Compound, Case, Theory, Remark, Result
amorphous In2O3, "In atom (neighbours O at 2.08, 2.17, 2.24, 2.30 and 2.62 Å; H at 1.81 Å; nearest metal In at 3.21 Å; 1.81 Å from the defect) at an O vacancy holding one H (charge +1; as H on metal; the missing O was bonded to 4 In; nearest metals In at 2.0 Å, In at 2.5 Å, In at 2.6 Å, In at 3.0 Å and In at 3.7 Å)", HSE06 on r²SCAN geometries, "such values missed their lab check, which had only other elements; a learned potential made the glass", ¹¹⁵In NQCC (C_Q) 285 MHz; η_Q 0.66
the midpoint of the slip by 1/3[1-100] on (0001) in a random hcp Ru0.917Mo0.083 alloy, without segregation, PBEsol on r²SCAN geometries, not checked against measurements, generalized stacking fault energy (GSFE) 950 mJ/m²
wurtzite Zn0.67Mg0.33O with Al on 8.33% of the cation sites and compensating vacancies on 4.17% of the cation sites, "stress-free, one quasi-random Zn26Mg16Al4O48 cell", r²SCAN+rVV10, not checked against measurements, longitudinal acoustic velocity along c (open circuit) 6.52 km s⁻¹
aqueous-phase hydrolysis of the Si-N linkage by water in the Si(NH2)3-NHCH3 cluster representing SiCN, "3 additional explicit water molecules, pure water, associative mechanism", LC-ωPBE-D3(BJ)/SMD//B3LYP-D4, this method missed its lab check, "ΔG of the reactant complex vs. separated reactants (25 °C) 4.7 kJ/mol; Gibbs free energy change at 25 °C from the separated reactants to transition state 1 (Si-O bond-forming step) 60.6 kJ/mol; ΔG(separated reactants → intermediate adduct) at 25 °C -14.3 kJ/mol; G_rel(TS2) at 25 °C (Si–N bond rupture, isolated reactants = 0) -4.7 kJ/mol; relative Gibbs energy of the post-reaction complex (25 °C, separated reactants as zero) -62.7 kJ/mol"
amorphous Ga2O3, "O atom (bonded to 3 Ga; 2.67 Å from the defect) (the lower in shift of 2 such) at an O vacancy holding two H (charge 0; as two H on metals; the missing O was bonded to 3 Ga; nearest metals Ga at 1.8 Å, Ga at 1.8 Å, Ga at 2.5 Å, Ga at 3.1 Å and Ga at 3.5 Å)", DFT-r2SCAN, not checked against measurements; a learned potential made the glass; with the core hole its sign may differ, initial-state O 1s core-level binding energy shift relative to the O average in the defect-free film -0.36 eV; change in the atom's initial-state O 1s binding energy on introducing the defect -0.57 eV
Br/Ir(111) with 15.7 Br atoms nm⁻² adsorbed on the originally clean surface, A = 0.76 nm² per surface cell, r²SCAN+rVV10, "a rebuilt layer, which a real surface needn't reach", "mean net Bader charge before modification, lifted surface Ir atoms bonded to 6 added Br atoms -0.07 e; final mean Bader charge on lifted surface Ir with 6 bonds to added Br 0.70 e"
Cl adatom on the Si-terminated (10-12) surface of TaSi2, -, r²SCAN+rVV10//rev-vdW-DF2, the same calculation in rev-vdW-DF2 missed its lab check on binding energies, "adsorption Gibbs free energy ΔG_ads(T, p) at T = 200 °C and p = 10 Pa, harmonic approximation -2.71 eV; adsorption Gibbs free energy ΔG_ads(T, p) at T = 300 °C and p = 10 Pa, harmonic approximation -2.50 eV; adsorption Gibbs free energy ΔG_ads(T, p) at T = 400 °C and p = 10 Pa, harmonic approximation -2.29 eV"
RuBr2(CO)4⁺ → CO⁺ + RuBr2(CO)3 (gas phase), -, ωB97M-V//ωB97X-D3(BJ), not checked against measurements, ΔE_diss(0 K) 6.86 eV
gaseous V(OH)2⁻, "triplet, anion of: dihydroxovanadium", ωB97M-V//ωB97X-D3(BJ), "the singlet is spin-contaminated, so the true gap is probably about twice this; a ground state's spin is unsure; spin-contaminated", triplet-to-singlet electronic energy change 0.49 eV
gas-phase reaction cyclo[CH2CH2CH2CH2CH2CH2] → cyclo[CH2CH2CH2CH2CHCH] + H2, -, rev-vdW-DF2//ωB97M-V, the same calculation in ωB97M-V missed its lab check on main-group barriers, "ΔH‡(298 K), single step 455.0 kJ/mol"
body-centered cubic Mo, "migration of the Ag_Mo–Va_Mo pair, path: the lowest for long-range travel", DFT-PBEsol, this method missed its lab check, "lowest eigenvalue of the saddle-point elastic dipole tensor relative to the orientation-averaged ground state (positive for lattice expansion) -3.4 eV; ΔP_2 (ΔP_1 ≤ ΔP_2 ≤ ΔP_3), principal values of the saddle-point elastic dipole minus the orientation-averaged ground-state dipole, positive = expansive 0.5 eV; maximum eigenvalue of the elastic dipole difference P_saddle − ⟨P_gs⟩, with ⟨ ⟩ the average over orientations (positive = expansive) 4.1 eV"
Al(acac)(CH3)2 adsorbed on Al/Rh-terminated RhAl(110), acac: acetylacetonate, optB88-vdW//rev-vdW-DF2, the same calculation in rev-vdW-DF2 missed its lab check on binding energies, "adsorption Gibbs free energy ΔG_ads(T, p) at T = 200 °C and p = 10 Pa, harmonic approximation 0.10 eV; adsorption Gibbs free energy ΔG_ads(T, p) at T = 300 °C and p = 10 Pa, harmonic approximation 0.46 eV; adsorption Gibbs free energy ΔG_ads(T, p) at T = 400 °C and p = 10 Pa, harmonic approximation 0.80 eV"